* Pt/InGaAs$_2$(110) Schottky junction: r2SCAN with HSE06 band edges (remark: this method failed a lab check: a barrier's change between two contacts on one III–V crystal; this method failed a lab check: a barrier's change between two nitrides or other such compounds on Si or Ge) n-type SBH 0.102 eV, p-type SBH 0.417 eV
* rhombohedral LiPb(11$\bar{2}$0)/cubic CaO(100) stack: r2SCAN+rVV10 with HSE06 band edges (remark: this method failed a lab check: a barrier's change between two metals on one substrate) n-type SBH 1.53 eV, p-type SBH 3.78 eV
* Fm-3m Co2FeAl(100) on Fm-3m LiF(100): r2SCAN+rVV10 with HSE06 band edges (remark: this method failed a lab check: a barrier's change between two metals on one substrate) n-type SBH 4.89 eV, p-type SBH 6.95 eV
* Fm-3m Al(100) on Cmcm CaPtO3(011): r2SCAN+rVV10 with HSE06 band edges (remark: this method failed a lab check: a barrier's change between two metals on one substrate) n-type SBH 1.57 eV, p-type SBH 1.54 eV